Computed values

According to HSE06, B2 TiRh (remark: not checked against measurements; the lattice has imaginary phonons at 295 K in one or more functionals; this method has a lower state, which isn't used) has a product ρλ of resistivity and mean free path (constant mean free path) of 5.61 ×10⁻¹⁶ Ω m².
According to PBEsol, Pt2 Si1 Y1 (space group Pnma) (r2SCAN structure, axes c < b < a) has a product ρλ of resistivity and mean free path (constant mean free path, along a) of 34.3 ×10⁻¹⁶ Ω m², a product ρλ of resistivity and mean free path (constant mean free path, along b) of 20.1 ×10⁻¹⁶ Ω m², a product ρλ of resistivity and mean free path (constant mean free path, along c) of 21.3 ×10⁻¹⁶ Ω m² and a product ρλ of resistivity and mean free path (constant mean free path, from the conductivity's mean over directions) of 23.9 ×10⁻¹⁶ Ω m².
At the LAK level, Ta2AlC MAX phase (space group P63/mmc) (remark: not checked against measurements) shows a product ρλ of resistivity and mean free path (constant mean free path, along a) of 10.4 ×10⁻¹⁶ Ω m², a product ρλ of resistivity and mean free path (constant mean free path, along c) of 48.5 ×10⁻¹⁶ Ω m² and a product ρλ of resistivity and mean free path (constant mean free path, averaged over directions) of 14.1 ×10⁻¹⁶ Ω m².
At the HSE06 level, BaMg4Ge3 (space group P4/mmm) (r2SCAN structure) (remark: its Fermi surface is small, so slight doping could change this greatly) shows a product ρλ of resistivity and mean free path (constant mean free path, along a) of 219 ×10⁻¹⁶ Ω m², a product ρλ of resistivity and mean free path (constant mean free path, along c) of 256 ×10⁻¹⁶ Ω m² and a product ρλ of resistivity and mean free path (constant mean free path, from the conductivity's mean over directions) of 230 ×10⁻¹⁶ Ω m².
According to r2SCAN+SOC, Ge6 Lu4 Rh7 (space group Im-3m) (r2SCAN structure) has a product ρλ of resistivity and mean free path (constant mean free path) of 23.3 ×10⁻¹⁶ Ω m².
According to PBEsol, D024 HfPt3 (r2SCAN structure) has a product ρλ of resistivity and mean free path (constant mean free path, along a) of 104 ×10⁻¹⁶ Ω m², a product ρλ of resistivity and mean free path (constant mean free path, along c) of 49.5 ×10⁻¹⁶ Ω m² and a product ρλ of resistivity and mean free path (constant mean free path, from the conductivity's mean over directions) of 76.2 ×10⁻¹⁶ Ω m².
At the PBEsol level, hafnium diantimonide (space group Pnnm) (r2SCAN structure, axes c < a < b) shows a product ρλ of resistivity and mean free path (constant mean free path, along a) of 139 ×10⁻¹⁶ Ω m², a product ρλ of resistivity and mean free path (constant mean free path, along b) of 55.8 ×10⁻¹⁶ Ω m², a product ρλ of resistivity and mean free path (constant mean free path, along c) of 69.6 ×10⁻¹⁶ Ω m² and a product ρλ of resistivity and mean free path (constant mean free path, from the conductivity's mean over directions) of 76.0 ×10⁻¹⁶ Ω m².
According to PBEsol, AuTl2 (space group I4/mcm) (r2SCAN structure) has a product ρλ of resistivity and mean free path (constant mean free path, along a) of 15.4 ×10⁻¹⁶ Ω m², a product ρλ of resistivity and mean free path (constant mean free path, along c) of 20.6 ×10⁻¹⁶ Ω m² and a product ρλ of resistivity and mean free path (constant mean free path, from the conductivity's mean over directions) of 16.8 ×10⁻¹⁶ Ω m².
According to r2SCAN+SOC, rock-salt SnP (space group Fm-3m) (remark: not checked against measurements) has a product ρλ of resistivity and mean free path (constant mean free path) of 9.18 ×10⁻¹⁶ Ω m².
At the r2SCAN level, scandium monogermanide (space group Cmcm) (remark: not checked against measurements) shows a product ρλ of resistivity and mean free path (constant mean free path, along a) of 50.4 ×10⁻¹⁶ Ω m², a product ρλ of resistivity and mean free path (constant mean free path, along b) of 29.5 ×10⁻¹⁶ Ω m², a product ρλ of resistivity and mean free path (constant mean free path, along c) of 7.40 ×10⁻¹⁶ Ω m² and a product ρλ of resistivity and mean free path (constant mean free path, averaged over directions) of 15.9 ×10⁻¹⁶ Ω m².
According to PBEsol, Ba1 Ge3 Ir1 (space group I4mm) (r2SCAN structure) has a product ρλ of resistivity and mean free path (constant mean free path, along a) of 25.0 ×10⁻¹⁶ Ω m², a product ρλ of resistivity and mean free path (constant mean free path, along c) of 15.8 ×10⁻¹⁶ Ω m² and a product ρλ of resistivity and mean free path (constant mean free path, from the conductivity's mean over directions) of 20.9 ×10⁻¹⁶ Ω m².
According to LAK, LaPd2Al2 (space group P4/nmm) (r2SCAN structure) has a product ρλ of resistivity and mean free path (constant mean free path, along a) of 9.47 ×10⁻¹⁶ Ω m², a product ρλ of resistivity and mean free path (constant mean free path, along c) of 38.2 ×10⁻¹⁶ Ω m² and a product ρλ of resistivity and mean free path (constant mean free path, from the conductivity's mean over directions) of 12.6 ×10⁻¹⁶ Ω m².
At the HSE06 level, Ga1 Pt3 (space group P4/mbm) (r2SCAN structure) shows a product ρλ of resistivity and mean free path (constant mean free path, along a) of 13.3 ×10⁻¹⁶ Ω m², a product ρλ of resistivity and mean free path (constant mean free path, along c) of 20.2 ×10⁻¹⁶ Ω m² and a product ρλ of resistivity and mean free path (constant mean free path, from the conductivity's mean over directions) of 15.0 ×10⁻¹⁶ Ω m².
According to PBEsol, La1 Li1 Sn2 (space group Cmcm) (r2SCAN structure, axes c < a < b) has a product ρλ of resistivity and mean free path (constant mean free path, along a) of 24.5 ×10⁻¹⁶ Ω m², a product ρλ of resistivity and mean free path (constant mean free path, along b) of 72.6 ×10⁻¹⁶ Ω m², a product ρλ of resistivity and mean free path (constant mean free path, along c) of 24.1 ×10⁻¹⁶ Ω m² and a product ρλ of resistivity and mean free path (constant mean free path, from the conductivity's mean over directions) of 31.2 ×10⁻¹⁶ Ω m².
At the r2SCAN+SOC level, Lu2CoGa8 (space group P4/mmm) (r2SCAN structure) shows a product ρλ of resistivity and mean free path (constant mean free path, along a) of 11.3 ×10⁻¹⁶ Ω m², a product ρλ of resistivity and mean free path (constant mean free path, along c) of 28.3 ×10⁻¹⁶ Ω m² and a product ρλ of resistivity and mean free path (constant mean free path, from the conductivity's mean over directions) of 14.1 ×10⁻¹⁶ Ω m².
According to PBEsol, NiSi (space group Pmmn) (with the a axis shorter than b) (remark: not checked against measurements) has a product ρλ of resistivity and mean free path (constant mean free path, along a) of 13.9 ×10⁻¹⁶ Ω m², a product ρλ of resistivity and mean free path (constant mean free path, along b) of 15.4 ×10⁻¹⁶ Ω m², a product ρλ of resistivity and mean free path (constant mean free path, along c) of 10.7 ×10⁻¹⁶ Ω m² and a product ρλ of resistivity and mean free path (constant mean free path, averaged over directions) of 13.0 ×10⁻¹⁶ Ω m².
At the r2SCAN level, Ga2 Li3 (space group R-3m) (r2SCAN structure) shows a product ρλ of resistivity and mean free path (constant mean free path, along a) of 14.5 ×10⁻¹⁶ Ω m², a product ρλ of resistivity and mean free path (constant mean free path, along c) of 18.0 ×10⁻¹⁶ Ω m² and a product ρλ of resistivity and mean free path (constant mean free path, from the conductivity's mean over directions) of 15.5 ×10⁻¹⁶ Ω m².
According to LAK, Hg3 Tl1 (space group Pm-3m) (r2SCAN structure) has a product ρλ of resistivity and mean free path (constant mean free path) of 14.6 ×10⁻¹⁶ Ω m².
At the PBEsol level, MnP-type rhodium silicide (r2SCAN structure, axes b < a < c) shows a product ρλ of resistivity and mean free path (constant mean free path, along a) of 105 ×10⁻¹⁶ Ω m², a product ρλ of resistivity and mean free path (constant mean free path, along b) of 15.8 ×10⁻¹⁶ Ω m², a product ρλ of resistivity and mean free path (constant mean free path, along c) of 31.0 ×10⁻¹⁶ Ω m² and a product ρλ of resistivity and mean free path (constant mean free path, from the conductivity's mean over directions) of 28.6 ×10⁻¹⁶ Ω m².
At the LAK level, A15 Nb3Ga (space group Pm-3n) (r2SCAN structure) (remark: the lattice has imaginary phonons at 295 K in one or more functionals) shows a product ρλ of resistivity and mean free path (constant mean free path) of 7.61 ×10⁻¹⁶ Ω m².
According to r2SCAN, ullmannite-type NiSbSe (r2SCAN structure) has a product ρλ of resistivity and mean free path (constant mean free path) of 22.7 ×10⁻¹⁶ Ω m².
At the HSE06 level, 1T-RhTe2 (space group P-3m1) (r2SCAN structure) (remark: without dispersion, so weakly bound layers or chains may lie too far apart) shows a product ρλ of resistivity and mean free path (constant mean free path, along a) of 12.3 ×10⁻¹⁶ Ω m², a product ρλ of resistivity and mean free path (constant mean free path, along c) of 25.2 ×10⁻¹⁶ Ω m² and a product ρλ of resistivity and mean free path (constant mean free path, from the conductivity's mean over directions) of 14.8 ×10⁻¹⁶ Ω m².
At the r2SCAN+SOC level, Li1 Pt2 (space group Fd-3m) (r2SCAN structure) shows a product ρλ of resistivity and mean free path (constant mean free path) of 13.3 ×10⁻¹⁶ Ω m².
According to r2SCAN, rocksalt zirconium monophosphide (remark: not checked against measurements) has a product ρλ of resistivity and mean free path (constant mean free path) of 9.50 ×10⁻¹⁶ Ω m².